tetragonal CaCuIn$_5$ (space group No. 123) by r2SCAN -> ε$_1$ at 633 nm -24, imaginary permittivity ε″ at 633 nm 22
orthorhombic N$_3$TaZn$_2$ (space group No. 36) by r2SCAN -> magnitude of the Ta quadrupole coupling constant 524 MHz, frequency of the uppermost Ta NQR line 103 MHz
tetragonal Ga$_3$Ir$_4$MgSr$_2$ (space group No. 115) by r2SCAN -> occupation n_5d per Ir atom 8.4, barycentre of the filled part of the Ir 5d band referenced to the Fermi energy -2.05 eV, occupation n_4s per Ga atom 1.3, barycentre of the filled part of the Ga 4s band referenced to the Fermi energy -6.78 eV, occupation n_4p per Ga atom 2.3, barycentre of the filled part of the Ga 4p band referenced to the Fermi energy -3.07 eV
orthorhombic Cu$_3$GeS$_2$Se$_2$ (space group No. 42) by r2SCAN -> barycentre of the filled part of the Se 4p band referenced to the Fermi energy -3.58 eV, occupation n_3p per S atom 4.8, barycentre of the filled part of the S 3p band referenced to the Fermi energy -4.10 eV
tetragonal GeNi$_3$ (space group No. 139) by r2SCAN (remark: metallic, and in good metals electrons carry most of the heat) -> B/G 2.92, speed of sound (longitudinal) 5.78 km/s, v$_t$ 2.80 km/s, mean acoustic wave velocity 3.15 km/s, Debye temp. 421 K, minimum lattice thermal conductivity 1.3 W/m-K
trigonal Br$_9$Cd$_2$Cs$_3$Sr (space group No. 164) by r²SCAN+rVV10 -> conduction-band effective mass 0.30 m_e
tetragonal CaNi$_2$PSi (space group No. 129) by r2SCAN -> occupation n_3d per Ni atom 8.9, barycentre of the filled part of the Ni 3d band referenced to the Fermi energy -2.33 eV, occupation n_3p per Si atom 3.2, barycentre of the filled part of the Si 3p band referenced to the Fermi energy -3.86 eV, occupation n_3p per P atom 4.2, barycentre of the filled part of the P 3p band referenced to the Fermi energy -4.26 eV
orthorhombic Ag$_3$Al$_2$Zr$_2$ (space group No. 65) by r2SCAN -> ε″ (interband, 0.5 eV) 50, ε″ (interband, 0.75 eV) 42, ε″ (interband, 1 eV) 37, ε″ (interband, 1.25 eV) 34, ε″ (interband, 1.5 eV) 29, ε″ (interband, 2 eV) 22